{"formula": "otherwise H-terminated Si(001)-(2×1)", "case": "reaction SnH4(g) → SnH3* + H* (dissociative adsorption) at the two atoms of one dimer (bare Ge and bare Ge), 2.36 nm² cell", "xc": "transition-state theory on rev-vdW-DF2//r2SCAN+rVV10", "remark": "r2SCAN+rVV10 missed its lab check on barriers", "log10 of the rate constant of crossing the barrier in s⁻¹ (from the adsorbed state, 800 °C)": 11.3, "log10 of the rate constant of crossing the barrier in s⁻¹ (from the adsorbed state, 1000 °C)": 11.4}
{"formula": "OH-terminated α-cristobalite SiO2(101) (4.9 single silanols/nm²)", "case": "etch step (*NH)2(*O)SiF + HF(g) + H2O(g) → (*NH)(*O)SiF2···*NH2 + H2O(g) (HF adding across the Si-N back bond, with H2O as the proton's relay; NH in place of two of the site's O neighbours), 1.63 nm² cell", "xc": "transition-state theory on RPBE//r2SCAN+rVV10", "remark": "r2SCAN+rVV10 missed its lab check on barriers", "log10 of the rate constant of crossing the barrier in s⁻¹ (from the adsorbed state, 25 °C)": -4.8, "log10 of the rate constant of crossing the barrier in s⁻¹ (from the adsorbed state, 250 °C)": 2.2, "log10 of the rate constant of crossing the barrier in s⁻¹ (from the adsorbed state, 600 °C)": 5.9}
{"formula": "otherwise H-terminated Si(001)-(2×1)", "case": "reaction SiH3Cl(g) → SiH3* + Cl* (dissociative adsorption) at the two atoms of one dimer (bare Si and bare Si), 2.36 nm² cell", "xc": "transition-state theory on HSE06-D3(BJ)//r2SCAN+rVV10 with a ωB97M-V cluster correction", "remark": "r2SCAN+rVV10 missed its lab check on barriers", "log10 of the rate constant of crossing the barrier in s⁻¹ (from the adsorbed state, 800 °C)": 11.0, "log10 of the rate constant of crossing the barrier in s⁻¹ (from the adsorbed state, 1000 °C)": 11.3}
{"formula": "H-terminated Al0.25Ga0.75N(0001) apart from the reaction site", "case": "reaction NH2* + H* → NH3(g) (recombinative desorption) at two neighbouring top atoms (Ga-NH2 and Ga-H), H on three top atoms in four, 1.04 nm² cell", "xc": "transition-state theory on r2SCAN+rVV10", "remark": "this method missed its lab check on barriers; one random arrangement of the alloy; the products lie above the transition state; the surface rearranged as it relaxed", "log10 of the rate constant of crossing the barrier in s⁻¹ (700 °C)": 5.8, "log10 of the rate constant of crossing the barrier in s⁻¹ (900 °C)": 7.1, "log10 of the rate constant of crossing the barrier in s⁻¹ (1100 °C)": 8.1}